DFT results

compound; symmetry; case; method; result
In2CuAg; Amm2, #38; -; DFT-PBEsol; lowest optical phonon frequency at Γ (imaginary shown as negative) 64.33 1/cm
SrAg2GaSn; I4mm; -; hybrid DFT (HSE06); lowest optical phonon frequency at Γ (imaginary shown as negative) 27.63 1/cm
CrCoNi2; P4/mmm; -; MACE-MPA-0 (machine-learned potential); lowest optical phonon frequency at Γ (imaginary shown as negative) 163.7 1/cm
Bi2CdSr2; Cmc21, #36; at the lattice parameters of Sr2CdSb2; hybrid DFT (HSE06); lowest optical phonon frequency at Γ (imaginary shown as negative) 41.48 1/cm
CdI2-type SiS2; -; -; PET-OMAD-S+D3(BJ) (machine-learned potential); lowest optical phonon frequency at Γ (imaginary shown as negative) 255.6 1/cm
K4H2ClBr; P2/m, #10; -; r2SCAN+D3(BJ); "lowest optical phonon frequency at Γ (imaginary shown as negative) 56.43 1/cm; ε∞ (isotropic average) 2.480; zero-frequency electronic refractive index (directional average) 1.575"
AlScF6; Fm-3m, #225; at the lattice parameters of YAlF6; DFT-PBEsol; "lowest optical phonon frequency at Γ (imaginary shown as negative) 116.7 1/cm; ε∞ (isotropic average) 2.084; zero-frequency electronic refractive index (directional average) 1.444; ne − no 0.000"
Zn3Be2S3Te2; R3m, #160; -; DFT-PBEsol; lowest optical phonon frequency at Γ (imaginary shown as negative) 38.26 1/cm
Al4CuMo; I4/mmm, #139; -; DFT (LDA); lowest optical phonon frequency at Γ (imaginary shown as negative) 56.60 1/cm
GaP; I4/m, #87; at 1 GPa; GFN1-xTB (tight binding); lowest optical phonon frequency at Γ (imaginary shown as negative) -31.19 1/cm
ZnPt4Ag3; I4/mmm, #139; at the lattice parameters of Mg3Pt4Zn; DFT (r2SCAN); lowest optical phonon frequency at Γ (imaginary shown as negative) 81.67 1/cm
Y3SiC; Pm-3m, #221; -; DFT (r2SCAN); lowest optical phonon frequency at Γ (imaginary shown as negative) 121.1 1/cm